Calculated properties

| formula | space group | case | lab value | method | result |
|---|---|---|---|---|---|
| Sr2MgBN3 | P4/mmm | - | - | DFT-PBEsol | calculated smallest direct gap 0.918 eV |
| In1 O1 P1 S3 | P1 | - | - | B3PW91 | calculated smallest direct gap 4.174 eV |
| Cd3 Hg1 S3 Se1 | R3m | - | - | DFT-r2SCAN | calculated smallest direct gap 0.645 eV |
| Ge4 S1 Se1 Te2 | R3m | -1% (0001) biaxial strain | - | HSE12s | calculated smallest direct gap 0.923 eV; energy relative to the unstrained cell 1.540 meV/atom; mean in-plane stress, positive in tension -0.993 GPa |
| Ba2 Pb1 Sr1 Te4 | P2/m | - | - | RS-DDH+SOC | calculated smallest direct gap 2.343 eV |
| In2 Te3 | P2₁/m | - | In2 Te3 (F-43m): smallest direct gap 1.14 eV (298 K) | B3PW91 | calculated smallest direct gap 1.278 eV |
| α-Li₂O | - | - | - | r²SCAN+D3(BJ)-ATM | calculated smallest direct gap 6.349 eV |
| thortveitite-type In₂Si₂O₇ | - | -1% [001] uniaxial strain | - | DFT-HSE06 | calculated smallest direct gap 4.809 eV; energy relative to the unstrained cell 0.587 meV/atom; uniaxial stress, positive in tension -1.563 GPa |
| Hf1 S6 Ti1 Zr1 | Cm | - | - | rVV10 | calculated smallest direct gap 0.428 eV |
| beta-GaS | P63/mmc | -2.25% uniaxial strain along [0001] | unstrained GaS (hexagonal, P63/mmc): smallest direct gap 3.05 eV | r²SCAN50 | calculated smallest direct gap 5.079 eV |
| Se2 Sn1 | I4̄2d | -1.5% [110] uniaxial strain | unstrained Se2 Sn1 (CdI2 type, P-3m1): smallest direct gap 1.62 eV (single crystal, 300 K, forbidden direct transitions, optical absorption edge) | DFT-HSE06 | calculated smallest direct gap 2.296 eV; energy relative to the unstrained cell 0.241 meV/atom; uniaxial stress, positive in tension -0.146 GPa |
| Au1 H5 Rb2 | I4mm | +2.4% (001) biaxial strain | - | LMBJ | calculated smallest direct gap 2.834 eV |